Simulation summary

r2SCAN meta-GGA run on In-Zn-O in the amorphous phase (In:Zn at. ratio 1:3), O atom (bonded to 1 In and 3 Zn; 3.07 Å from the defect) at an O vacancy holding one H (charge -1; as H on metal; the missing O was bonded to 1 In and 3 Zn; nearest metals Zn at 1.9 Å, Zn at 2.1 Å, Zn at 2.1 Å, In at 2.2 Å and Zn at 3.1 Å) (remark: not checked against measurements; a learned potential made the glass; it may ionize in a larger cell; metals trap two of the electrons, and in HSE06 such forms are almost never as stable as charge +1; without the cell's charged background, about 0.2 eV higher per unit of positive charge; with the core hole its sign may differ) finished: O 1s binding energy shift in the initial-state approximation, relative to the O mean in the pristine film = 0.15 eV, O 1s binding energy shift in the initial-state approximation, relative to the same atom without the defect = -0.03 eV
rev-vdW-DF2 run on adsorbed SiClOCH3 on the silicon-terminated (210) surface of HfSi (indexed with b < c < a) finished: shortest adsorbate-to-substrate O–Hf bond distance = 2.31 Å, shortest adsorbate-to-substrate Si–Hf bond distance = 2.55 Å, shortest adsorbate-surface Si-Si bond length = 2.85 Å, shortest adsorbate-to-substrate Cl–Hf bond distance = 2.72 Å, carbon–hydrogen bond length in the adsorbate = 1.10 Å, carbon–oxygen bond length in the adsorbate = 1.45 Å
binary-encounter-Bethe (BEB) theory on G0W0 levels//ωB97X-D3(BJ) run on gaseous ZnI2, name: zinc diiodide (remark: not checked against measurements) finished: total electron-impact ionization cross section at 70 eV = 13.5 Å², total electron-impact ionization cross section at 100 eV = 12.5 Å², total electron-impact ionization cross section at 200 eV = 9.53 Å², total electron-impact ionization cross section at 500 eV = 5.63 Å², total electron-impact ionization cross section at 1000 eV = 3.48 Å²
r2SCAN ΔSCF run on monoclinic ZrO2 (P21/c), Sc on Zr's site next to Ta on Zr's site, charge 0, atom: Sc with 7 O at 2.06 to 2.39 Å, part of the defect (remark: such values missed their lab check, which had only other elements) finished: Sc 2p binding energy minus that of scandium substituting for zirconium in charge state -1 = 0.25 eV, initial-state contribution to the Sc 2p core-level shift relative to substitutional Sc on the Zr site in charge state -1 = 0.24 eV, final-state screening term in ΔEB(Sc 2p) relative to Sc_Zr(q = -1) = 0.01 eV
r2SCAN meta-GGA run on dititanium nitride (P42/mnm, #136), I at a vacancy trap on the Ti sublattice, I in V_Ti (8 Ti, 2 N nearby), displaced host N, solution energy with vacancy formation, I from HI, H2 released, μ_Ti = elemental Ti (remark: not checked against measurements) finished: solution energy E_sol excluding zero-point energy = 5.31 eV, heat of solution with zero-point correction = 5.33 eV
RPBE//rev-vdW-DF2 run on reaction ZrCp2Cl2* → ZrCpCl2* + (Cp)* on Si-terminated ZrSi2(021) (axes c < a < b) (remark: this method puts whole depositions too far uphill) finished: reaction energy with each species adsorbed separately = -0.73 eV
DD-PBE0 on HSE06 geometries run on 3C-carborundum, substitutional Ag impurity at the Si site (Ag_Si), 3C polytype, charge 0, spin 3/2, about Td symmetry, nucleus: Si with 4 C at 1.88 to 1.89 Å, 5.34 Å from the atom with the most spin, mean of 12 alike (remark: the isotropic part lacks core polarization) finished: Si-29 contact hyperfine constant = 0.69 MHz, axial spin-dipolar term b of the ²⁹Si A-tensor (A∥ = a_iso + 2b) = -0.12 MHz
B3LYP-D4/C-PCM with no outer waters run on [In(C6H5N3)2(H2O)4]3+ cation in aqueous media, octahedral, singlet, ligand bound by 2 ring N, protonated at ring N ×2; ligand, in any protonation state: benzotriazole finished: highest harmonic vibrational frequency = 3799 cm^-1
r2SCAN meta-GGA run on In-Ga-O in the amorphous phase (In:Ga at. ratio 3:1), In atom (bonded to 5 O; 3.77 Å from the defect) at an O vacancy with one H 3.2 Å away (charge -1; as H on metal; the missing O was bonded to 4 In; the metals nearest to the vacant site are In at 1.8 Å, In at 1.8 Å, In at 2.4 Å, In at 3.8 Å and In at 3.8 Å) (remark: such values missed their lab check, which had only other elements; a learned potential made the glass; metals trap two of the electrons, and in HSE06 such forms are almost never as stable as charge +1) finished: ¹¹⁵In C_Q = 206 MHz, quadrupolar asymmetry parameter ηQ = 0.89
r2SCAN meta-GGA run on interstitial H in amorphous In-W oxide (In:W = 14:1), 156-atom sample no. 3, Fermi level at the conduction band minimum, against ½H2 (remark: a learned potential made the glass; not checked against measurements; the trap may ionise in a larger cell) finished: energy of formation at the most favourable site as a hydroxyl group with two neighbouring trapped electrons (charge -1) = 0.53 eV
HSE06 on r2SCAN geometries run on amorphous InGaZnO4 of low density (4.75 g/cm³), O atom (bonded to 2 In and 2 Zn; 3.98 Å from the defect) at two interstitial H from a split H2 (charge 0; as one H on metal and a hydroxyl; the metals nearest to either H are In at 1.7 Å, Zn at 2.4 Å, Zn at 2.4 Å, In at 2.8 Å and Zn at 3.4 Å) (remark: such values missed their lab check; a learned potential made the glass; the structure isn't a minimum in HSE06) finished: ¹⁷O NMR quadrupolar coupling parameter C_Q = -1.64 MHz
RPBE//rev-vdW-DF2 run on ScI3(ad) → ScI2(ad) + I(ad) on Al/Sc-terminated Al3Sc(111) precovered with 16.4 × 10¹⁴ Al atoms/cm², cell cross-section 1.16 nm^2 (remark: the surface itself rearranges; the barrier may be too high, as the path starts above the reactants' lowest state; the saddle has no imaginary mode on a rigid slab; the saddle is mainly another motion than the bond's breaking) finished: Ea from the adsorbed reactant = 0.72 eV